Calculated properties

ωB97X-D3(BJ) predicts that gaseous GaCl2(OH2)⁻ (singlet, in loosely held pieces, anion of: aquadichlorogallium) has a zero-point vibrational energy of 0.706 eV, a minimum harmonic frequency ω_min of 17 cm⁻¹ and a highest harmonic frequency of 3805 cm⁻¹.

r2SCAN with HSE06 band edges predicts that a Ru-on-C substitution (Ru_C) in 3C-silicon carbide [#216] (remark: such peaks were too low in GaN) has a vertical emission energy for radiative electron capture by the +2 state of 1.08 eV.

transition-state theory on r2SCAN+rVV10 predicts that isopropoxodimethylaluminium adsorbed on a full inhibitor layer of acetic acid (bound by AcOH + OH* → C2H3O2* + H2O; 3.4 per nm²), less one molecule per cell, on amorphous SiO2 with 4.1 OH per nm² (1.45 nm² cell, gas at 10 Pa) (remark: not checked against measurements; one patch of a glass that a learned potential made; the slab has a lower form; with estimated vibrations) has a log10 of the equilibrium fractional coverage by the intact molecule at 250 °C, ignoring reactions of -2.4.

ωB97M-V//ωB97X-D3(BJ) gives the gas-phase dissociative ionization e⁻ + PH2Ph → PHPh + H⁺ + 2 e⁻ (remark: not checked against measurements) a thermochemical threshold Eth(0 K) of 16.72 eV.

r2SCAN+rVV10 gives HfI4/H(1 ML, fcc)/Ru(0001) (0.99 intact molecules per nm²) an energy cost of deforming the surface to its adsorbed geometry of 0.00 eV, an E_def(adsorbate) of 0.00 eV, an interaction energy (E_int) of the distorted fragments, adsorbate and surface of -0.71 eV, a nonlocal dispersion contribution to the adsorption energy of -0.58 eV, a ZPE change on adsorption of 0.00 eV and a highest harmonic wavenumber of the adsorbate of 218 cm⁻¹.

ωB97M-V/SMD//B3LYP-D4 gives the second transition state in the aqueous cleavage of the Si-Si bond of SiH2(OH)-Si(GeH3)3 (a cluster model of SiGe) by OH⁻ (3 further explicit waters, etchant at 1 mol/L, associative path; at this point: Si-Si breaks) a Si–Si(leaving group) Wiberg bond index of 0.34, an IAO charge on the central Si atom of 1.26 e and a partial charge on the leaving silicon from intrinsic atomic orbital analysis of -0.27 e.

binary-encounter-Bethe (BEB) theory on Hartree-Fock orbitals with an ωB97M-V threshold gives gaseous IrO2I (name: iododioxoiridium) (remark: not checked against measurements; Hartree-Fock's electronic state may differ from DFT's) a maximum total ionisation cross section by electron impact of 11.1 Å² and an electron energy at the ionization cross section maximum of 78 eV.

r2SCAN+rVV10 predicts that benzotriazole adsorbed on β-Si3N4(0001) with 6.0 F and 6.0 NH per nm² (0.67 intact molecules per nm²) has a d_min(H···N) for N-H···N hydrogen bonds donated by the surface of 2.06 Å.

CCSD(T) with measured sublimation enthalpies and rev-vdW-DF2's formation energy of the solid gives the reaction MoO2Cl2(g) + 8 SiHCl3(g) → MoSi2(s) + 3 SiCl4(g) + 2 SiCl3OH(g) + SiCl2(g) + 6 HCl(g) a reaction enthalpy at 298 K of 0.29 eV.

HSE06 on r2SCAN geometries gives an O atom (bonded to 1 Ga and 3 Zn; 2.61 Å from the defect) at an O vacancy holding one H (charge -1; as H on metal; the missing O was bonded to 1 Ga and 2 Zn; nearest metals Zn at 1.6 Å, Ga at 1.7 Å, Zn at 2.1 Å, Zn at 2.8 Å and Zn at 3.7 Å) in low-density amorphous InGaZnO4 (5.24 g/cm³) (remark: such values missed their lab check; a learned potential made the glass; it may ionize in a larger cell; metals trap two of the electrons, and in HSE06 such forms are almost never as stable as charge +1) a NQCC C_Q for ¹⁷O of 3.65 MHz.

PBEsol on HSE06 geometries predicts that the mean line of the regular O atoms inside the amorphous SiO2 in a stack of model 4 of the polar SiO2/4H-SiC interfaces (remark: one small model of the interface) has a std. dev. over atoms of the initial-state O 1s BE shift of 0.15 eV.

optB88-vdW//rev-vdW-DF2 gives the fragmentation Ta(CH3)3Cl2(a) → Ta(CH3)2Cl2(a) + CH3(a) on (10-11)-oriented ε-TaN with nitrogen termination (remark: the same calculation in rev-vdW-DF2 missed its lab check; it probably has a faster way to split; further bonds break past the saddle) an activation energy from the adsorbed reactant of 0.02 eV and an Ea,app (from the gas-phase reactant) of -3.49 eV.

r2SCAN+rVV10 gives a T-phase (P42/nmc) ZrO2 (101) film with 5 layers of metal ions and vacuum on both sides (both surfaces with 1 × (2 F in place of one O) per 45 Å² cell each, indexed to a 3.6 Å × 3.6 Å × 5.2 Å cell) (remark: not checked against measurements) a mean cation–anion bond length in cation layer 1 (numbered from the surface, average of the two faces) of 2.120 Å, a mean cation–anion bond length in cation layer 2 (numbered from the surface, average of the two faces) of 2.156 Å and a mean cation–anion bond length in cation layer 3 (numbered from the surface, average of the two faces) of 2.158 Å.

r2SCAN+rVV10 predicts that adsorbed NH3 on rutile GeO2(110) after fluorination to 5.6 terminal plus 5.6 bridging F per nm² (0.93 intact molecules per nm²) has a shortest N-H···F hydrogen bond length, from adsorbate H to acceptor F of 2.19 Å and a largest change in N–H bond distance upon adsorption of -0.001 Å.

optB88-vdW//rev-vdW-DF2 gives Al(N(CH3)2)2Cl/Al3Sc(111) (Al/Sc termination) (remark: the same calculation in rev-vdW-DF2 missed its lab check) an adsorption energy E_ads (negative = bound) of -2.22 eV and a formation energy relative to Al(s), CH4(g), NH3(g), HCl(g) and H2(g) of -0.36 eV.

r2SCAN meta-GGA gives O vacancy in the vicinity of the a-InGaZnO4/a-HfO2 interface (3.7 Å deep in a-HfO2 from interface 1, bonded to 4 Hf, for EF at the valence band edge of a-InGaZnO4 and O2 molecules as the reservoir) (remark: one site in one model; a lower structure may be missing; not checked against measurements) a ΔHf (q = +2) of -1.33 eV.

HSE06 on r2SCAN geometries predicts that an O atom (bonded to 3 In and 1 Ga; 3.31 Å from the defect) at an O vacancy (charge 0; the missing O was bonded to 2 In and 2 Zn; nearest metals In at 1.8 Å, Zn at 2.0 Å, Zn at 2.1 Å, In at 2.4 Å and Zn at 3.2 Å) in amorphous In-Ga-Zn oxide (In:Ga:Zn = 3:1:1) (remark: such values missed their lab check; a learned potential made the glass) has a NQCC C_Q for ¹⁷O of -1.32 MHz.

transition-state theory on r2SCAN+rVV10 gives the reaction P-O + H2O → P-OH + H-O of one molecule with one P-O bond in BPSG with an atomic ratio B:P:Si = 3:2:14 (modeled as Si28B6P4O75) (for cleavage of one typical 1.57 Å bond between the P under attack (bound to 4 O) and the departing O (bound to 1 P and 1 Si, bond angle 127°)) (remark: not checked against measurements; the glass is a bond-switching model; other bonds change too; may be several orders of magnitude too high; the highest of 3 saddles; the H passes by way of another atom; includes the molecule's move from another atom, where it may react more easily; rough, as the saddle's unstable mode wasn't resolved; a higher saddle may lie on the way; no tunnelling or back reaction) a log10 of the reaction rate constant k in s⁻¹ at 25 °C, starting from the molecular precursor state beside the bond of -14.1.

r2SCAN+rVV10 predicts that Mo(CO)6 adsorbed on a full inhibitor layer of bis(dimethylamino)dimethylsilane (bound by SiMe2(NMe2)2 → SiC4H12N* + C2H6N*; 1.3 per nm²) on clean W(110) (supercell area of 1.48 nm²) (remark: not checked against measurements; it binds more strongly between the inhibitors) has an E_ads of the molecule (negative = bound) of -0.46 eV.

r2SCAN+rVV10 predicts that a free-standing (111) film of 5 cation layers cut from monoclinic (P21/c) Hf0.5Zr0.5O2 (Hf and Zr in alternate planes, with 1 × (3 O replaced by 2 N) on each face per 49 Å² cell) (remark: not checked against measurements; the k-mesh can miss a band edge) has a bulk-based electron affinity of the surface with the higher vacuum level of 2.33 eV and an electron affinity from the bulk CBM at the surface with the lower vacuum level of 2.24 eV.

ωB97M-V/SMD//B3LYP-D4 predicts that the Ta-O hydrolysis step in acidic wet etching of Ta2O5 (modeled by the TaO(OH)2-OTaO(OH)2 cluster) with aqueous H3O⁺ (no further explicit waters, etchant at 1 mol/L, hydrolysis) (remark: this method missed its lab check; includes the metal's uptake of water; the metal may hold too few waters; with so few waters the separated reactants lie too high, so the etchant seems too reactive; forms with a further bridge, which can be much lower, were left out) has an electronic energy change on forming the reactant complex from the isolated reactants of -108.3 kJ mol⁻¹, an Eel(TS) − ΣE_el(isolated reactants) for Ta–O cleavage of -46.3 kJ mol⁻¹ and an electronic energy of the product complex relative to the isolated reactants of -56.8 kJ mol⁻¹.

HISS + transition-state theory with a kT/h prefactor gives non-defect O atom near the interface of a-InGaZnO4 with an a-SiO2 overlayer (0.3 Å into the amorphous SiO2 from interface 1, total charge +1, reaction: O-H → H on another O, sought towards the channel's middle) (remark: one path at one site in one model; not checked against measurements) a lg(kf/s⁻¹), ZPE-corrected, at 125 °C of 6.6, a lg(kf/s⁻¹), ZPE-corrected, at 400 °C of 9.4, a log10 of the ZPE-corrected reverse rate constant in s⁻¹ at 125 °C of -0.9 and a log10 of the ZPE-corrected reverse rate constant in s⁻¹ at 400 °C of 5.0.

DD-PBE0 on HSE06 geometries predicts that the Cu interstitial (Cu_i) in corundum (aluminum oxide) (charge 0, spin 1/2, about C1 symmetry, nucleus: O with 4 Al at 1.87 to 2.00 Å, 1.89 Å from the atom with the most spin) (remark: this charge is never the stable one) has a ¹⁷O isotropic hyperfine coupling constant of -29.6 MHz, an electron–nuclear dipolar coupling constant T for ¹⁷O (A∥ = A_iso + 2T) of -2.47 MHz, an e²qQ/h for ¹⁷O of 2.87 MHz and a ∫(ρ↑ − ρ↓) dV over the atom's Voronoi cell of 0.017 electrons.

PBEsol (partly with r2SCAN force constants) + T-matrix and Boltzmann transport predicts that a Sc-on-Hf substitution (Sc_Hf) in monoclinic hafnia (charge state -1, free-carrier scattering neglected, defect concentration 1 × 10²⁰ cm⁻³, directionally averaged) (remark: the same calculation in r2SCAN missed its lab check on dopants that give free carriers; the defect's scattering is probably a little low; the host's anharmonic force constants fit less well than usual) has a phonon thermal conductivity at 200 K of 19.6 W/(m K), a phonon thermal conductivity at 400 K of 9.07 W/(m K) and a phonon thermal conductivity at 600 K of 6.12 W/(m K).

r2SCAN meta-GGA predicts that an In atom (bonded to 6 O; 3.54 Å from the defect) at an O vacancy holding two H (charge 0; as two H on metals; the missing O was bonded to 4 In and 1 Zn; nearest metals Zn at 1.7 Å, In at 2.4 Å, In at 2.6 Å, In at 2.7 Å and In at 2.7 Å) in amorphous InZnO_x (In/Zn = 5/1) (remark: such values missed their lab check, which had only other elements; a learned potential made the glass) has a ¹¹⁵In nuclear quadrupole coupling constant (C_Q) of -215 MHz and an electric field gradient asymmetry parameter of 0.04.

HSE06 hybrid DFT predicts that the Zr interstitial (Zr_i) in diamond cubic silicon (charge 0, spin 1, about C3v symmetry, nucleus: Si with 4 Si at 2.31 to 2.35 Å, 4.84 Å from the atom with the most spin, mean of 3 alike) (remark: the ground state is unsure; not fully relaxed; the isotropic part lacks core polarization) has a smallest-magnitude principal value of the ²⁹Si hyperfine tensor of -14.3 MHz, a middle principal silicon-29 HFC value by magnitude of -14.4 MHz and a silicon-29 hyperfine interaction along the principal axis of strongest coupling of -16.0 MHz.

DFT-LDA predicts that zinc- and zirconium-codoped wurtzite Al0.75Sc0.25N, with 4.17% and 4.17% of cation sites occupied, respectively (zero stress, one Al32Sc12Zr2Zn2N48 special quasirandom structure (SQS)) has a stiffened longitudinal acoustic velocity along c of 8.52 km/s.

a collision-limit estimate on ωB97M-V//PBE0-D3(BJ) predicts that the gas-phase reaction RhCp(CO)(N2) → RhCp(N2) + CO (remark: not checked against measurements) has an upper-bound log10 k(p→∞) at 200 °C, with k in s⁻¹ of -3.0, an upper-bound log10 k(p→∞) at 300 °C, with k in s⁻¹ of 0.8 and an upper-bound log10 k(p→∞) at 400 °C, with k in s⁻¹ of 3.4.

r2SCAN+rVV10 predicts that the reaction O-[C5H13O2Si]* + Hf(NMe2)4 → O-Hf(NMe2)3* + [C5H13O2Si]NMe2 (Hf(NMe2)4 = tetrakis(dimethylamido)hafnium) at a full inhibitor layer of trimethoxy(propyl)silane (bound by Si(nPr)(OMe)3 + H* → SiC5H13O2* + CH4O; 2.0 per nm²) on amorphous WO3 with 4.1 × 10¹⁴ OH/cm² (model of W native oxide) (supercell area of 1.46 nm²) (remark: not checked against measurements; from a constrained structure, not a true saddle; its electronic state is in doubt; one patch of a glass that a learned potential made) has an activation barrier relative to the adsorbed state of 2.16 eV.

r2SCAN meta-GGA gives slip by 1/2[1-10] on (111) in NiSi2 [Fm-3m] (between atomic planes 1.58 Å apart, under 2% tensile biaxial strain in the plane) (remark: not checked against measurements) an unstable stacking energy, atoms relaxed laterally as well as along the fault normal of 748 mJ/m² and a fraction of the full slip at which the generalized stacking fault energy peaks, also relaxed laterally of 0.29.

r2SCAN meta-GGA gives a substitutional Cu atom (Cu_Ag) in cubic silver [#225] a relaxation volume V_rel calculated with a supercell of 216 lattice sites of -5.6 Å3, a separation between the defect atom and its nearest Ag neighbour of 2.86 Å and a QTAIM charge of the Cu defect atom of 0.12 e.

r2SCAN+rVV10//rev-vdW-DF2 gives TaF5(ads) on Al3Ta(110) with Al termination (remark: the same calculation in rev-vdW-DF2 missed its lab check on binding energies) a harmonic Gibbs free energy of adsorption at 10 Pa and 200 °C of -1.14 eV, a harmonic Gibbs free energy of adsorption at 10 Pa and 300 °C of -0.86 eV and a harmonic Gibbs free energy of adsorption at 10 Pa and 400 °C of -0.57 eV.